According to scalar-relativistic r2SCAN, a free pair of neutral iodine and iridium atoms (lowest state found, repulsive part of V(R), classical collision of moving I with stationary Ir, lab-frame projectile energy) (remark: not checked against measurements) has a nuclear stopping cross section (at 166 eV) of 454 eV Å², a nuclear stopping cross section (at 498 eV) of 909 eV Å², a nuclear stopping cross section (at 1660 eV) of 1760 eV Å² and a nuclear stopping cross section (at 4981 eV) of 2970 eV Å². According to DFT (PBEsol), copper atoms randomly occupying aluminum lattice sites in RhAl (Pm-3m, No. 221) (defect-to-lattice-site ratio 2.8:100, corresponding to 6% of the aluminum positions) has a root-mean-square displacement of the atoms from their lattice sites of 0.02 Å and a largest principal strain against the perfect crystal at equal volume (in any cell, uncertain by up to 2 points) of 0.1 %. According to harmonic transition-state theory on rev-vdW-DF2, AlH3(N(CH3)3)* → AlH3* + N(CH3)3* on Al/Sc-terminated Al3Sc(111) (remark: this method missed its lab check on barriers; it probably has a faster way to split) has a log10 of the forward rate constant in s⁻¹ (200 °C) of 7.0, a log10 of the forward rate constant in s⁻¹ (300 °C) of 8.2, a log10 of the forward rate constant in s⁻¹ (400 °C) of 9.0, a log10 of the backward rate constant in s⁻¹ (300 °C, per site at unit coverages) of 7.0 and a log10 of the reaction probability per collision from the gas (300 °C) of 0.0. At the transition-state theory on optB88-vdW//r2SCAN+rVV10 level, the reaction Mo(PhEt)2 → Mo(PhEt)* + PhEt (with further changes of bonds; Mo(PhEt)2 = bis(ethylbenzene)molybdenum) on H-passivated Si(100)-2×1 with each dimer atom bonded to one H (1.18 nm² supercell, gas pressure 10 Pa) (remark: r2SCAN+rVV10 missed its lab check on sticking probabilities; a lower path may exist; a structure isn't fully relaxed; an electron probably moves on adsorption; crowded by its periodic images; from a constrained structure, not a true saddle; other bonds change too; with estimated vibrations) shows a log10 of the net rate per site in s⁻¹, ignoring competing reactions (150 °C) of -12.6, a log10 of the net rate per site in s⁻¹, ignoring competing reactions (250 °C) of -10.5, a log10 of the net rate per site in s⁻¹, ignoring competing reactions (350 °C) of -9.0 and a log10 of the net rate per site in s⁻¹, ignoring competing reactions (450 °C) of -8.0.